First-principles data

PBE+D3(BJ) run on Mo2SSeTe2 (space group P3m1), neutral Se-on-Te antisite (site 1 of 2), 24-atom cell finished: mean outward shift of the defect site's first shell of neighbours = -0.035 Å, largest shift of a host atom = 0.035 Å
PBE run on Hf₃NbO₈ (space group Pmm2), neutral oxygen monovacancy (V_{O}) (site 6 of 6), 24-atom cell, from the pure elements finished: formation energy = 6.01 eV
PBE run on indium (In) (space group Im-3m), (110) facet, 13.5 Å film finished: surface energy = 0.32 J/m2; vs experimental value: In (I4/mmm): mean surface energy = 0.6 J/m²
RPBE run on anatase-type zirconium dioxide (110), 7.1 Å film (remark: doubtful: it includes the strain energy of another functional's geometry) finished: surface energy = 1.36 J/m2; vs experimental value: ZrO2 (monoclinic, P21/c): mean surface energy = 1.9 J/m² (surface enthalpy, derived from calorimetric data)
r2SCAN run on Sc₃Al₂N₅ (100) (space group C2/m), 3.5 Å film finished: surface energy = 2.25 J/m2
PET-OMat-S (machine-learned potential) run on LaY3Se4 (space group Pm-3m) finished: bulk modulus = 72 GPa
LDA run on rutile VO2 (space group P42/mnm), (100) surface, 6.9 Å film (remark: doubtful: it includes the strain energy of another functional's geometry) finished: surface energy = 1.16 J/m2
PBEsol run on Ca₂Pd₂In (space group C2/c) finished: density of states within about 0.4 eV of the Fermi level = 0.434 states/eV per atom
HSE06 run on InSc₂N₃ (11-20) (space group P3m1), 6.9 Å film finished: theoretical smallest direct gap = 2.298 eV
AM05 run on barium manganese arsenide (BaMn₂As₂) (space group I4/mmm), (101) facet, 3.7 Å film (remark: not the ground state) finished: work function = 3.40 eV
r2SCAN run on MgGdGa (space group P-62m) finished: largest spin moment on one atom = 7.087 μB
PBEsol run on hexagonal zinc metatitanate (11-20), 7.6 Å film finished: electron affinity = 3.99 eV
PBE run on D022 NbPd₃ (100), 7.9 Å film finished: surface energy = 2.04 J/m2
PBEsol run on AIS (AgInS₂) (space group C2/m) (remark: doubtful) finished: shear modulus (Hill average) = 17.98 GPa, Young's modulus (Hill average) = 50.32 GPa, Poisson's ratio (Hill average) = 0.400, longitudinal speed of sound in a polycrystal = 4.159 km/s, transverse speed of sound in a polycrystal = 1.701 km/s, elastic Debye temperature = 214.2 K; vs experimental value: AgInS2 (chalcopyrite, I-42d): Debye temperature = 201 K
SCAN run on vanadium disilicide (VSi₂), thin (001)-oriented layer, about 10 Å thick finished: density of states within about 0.2 eV of the Fermi level = 0.736 states/eV per atom
r2SCAN run on C54 TiSi2 (space group Fddd), Nb substituting for Ti, 25% Nb finished: lattice constant a = 4.798 Å, lattice constant b = 8.260 Å, lattice constant c = 8.551 Å, mean distance from the doped site to its 10 nearest neighbours = 2.696 Å, change in volume per atom = 0.940 %